Pb3Ti4F18 in R-3 by r2SCAN meta-GGA (remark: the magnetic order is undecided) → total magnetic moment per atom 0.2 μ_B/atom
ordered Hf0.5Zr0.5N in P4/mmm by r2SCAN meta-GGA → total magnetic moment per atom 0.0 μ_B/atom
Ta2WB5 in Cmcm by DFT (PBE) → total magnetic moment per atom 0.0 μ_B/atom
lanthanum metaborate (LaB3O6) in C2 by r2SCAN meta-GGA → total magnetic moment per atom 0.0 μ_B/atom
Ni6BAs2 in P-62m by r2SCAN meta-GGA → total magnetic moment per atom 0.0 μ_B/atom
NaFePd2O6 in C2/m by r2SCAN+U → total magnetic moment per atom 0.0 μ_B/atom
H2BrClO5 in Cm by r2SCAN+D4 → total magnetic moment per atom 0.0 μ_B/atom
CaIrF6 in R-3 by r2SCAN meta-GGA (remark: the magnetic order is undecided) → total magnetic moment per atom 0.1 μ_B/atom
CsTcBr3 in Pm-3m by HSE06 hybrid DFT → total magnetic moment per atom 0.0 μ_B/atom
Ca2PoBr2 in R-3m by rev-vdW-DF2 → total magnetic moment per atom 0.0 μ_B/atom
Tl4HgSeS2 in C2/m by r2SCAN+rVV10 → total magnetic moment per atom 0.0 μ_B/atom
SrIrSi in P213 by r2SCAN meta-GGA → total magnetic moment per atom 0.0 μ_B/atom
lead(II) oxide (PbO) in Ibam by r2SCAN+rVV10 → total magnetic moment per atom 0.0 μ_B/atom
Sr2VMoO6 in Fmm2 by r2SCAN+U → total magnetic moment per atom 0.0 μ_B/atom
LuAcO3 in I4/mcm by DFT (PBEsol) → total magnetic moment per atom 0.0 μ_B/atom
LiFeO2 in P-6m2 by r2SCAN+U → total magnetic moment per atom 0.0 μ_B/atom
PbBr2 in R-3m by vdW-DF-cx → total magnetic moment per atom 0.0 μ_B/atom
lithium antimonate (LiSbO3) in Pnna by r2SCAN meta-GGA → total magnetic moment per atom 0.0 μ_B/atom
ZrSnS3 in Pnma by r2SCAN+rVV10 → total magnetic moment per atom 0.0 μ_B/atom
PbTaO4 in I-42d by r2SCAN+rVV10 → total magnetic moment per atom 0.0 μ_B/atom
CsAgHg2I6 in P21 by r2SCAN+rVV10 → total magnetic moment per atom 0.0 μ_B/atom
BaCu4Sn2 in R-3m by r2SCAN meta-GGA → total magnetic moment per atom 0.0 μ_B/atom
RbBi3O4I2 in Amm2 by r2SCAN meta-GGA → total magnetic moment per atom 0.0 μ_B/atom
CsAgMg2Te3 in P42/mmc by r2SCAN+rVV10 → total magnetic moment per atom 0.0 μ_B/atom